CeTl$_2$Sn (space group P4/mmm) was studied in r²SCAN, where its formation energy equals -0.44 eV/atom.